First-principles data

Crystal, Method, Remark, Adatom-surface atom exchange rate per path at 25 °C [s⁻¹], Adatom-surface atom exchange rate per path at 100 °C [s⁻¹], Adatom-surface atom exchange rate per path at 250 °C [s⁻¹], Adatom-surface atom exchange rate per path at 400 °C [s⁻¹]
single Ru adatom on Cu(100) covered by one pseudomorphic Pd layer, transition-state theory on RPBE with r2SCAN+rVV10's prefactor, "not checked against measurements; the adatom is metastable, as it's lower once it enters or rearranges the surface; the adatom is partly embedded, or the surface buckles under it; probably depends on the cell's size; the added element's arrangement is assumed; the prefactor is assumed, and may be tenfold off", 550000, 1.3e+07, 4.6e+08, 3.4e+09